Calculations on interstitial O in amorphous InGaZnO4 (charge -1, with O bonded to Ga at 1.99 Å, Ga at 2.03 Å, In at 2.31 Å) with r2SCAN (remark: a learned potential made the glass) yield a q_Bader of that O of -1.09 e.
Calculations on O interstitial in amorphous In-Ga-O (In:Ga = 3:1) (defect of charge -1, O–Ga, O–In and O–In bonds 1.83, 2.11 and 2.26 Å long, respectively) with r2SCAN (remark: a learned potential made the glass; a lower form of another sort isn't counted) yield a q_Bader of that O of -1.04 e.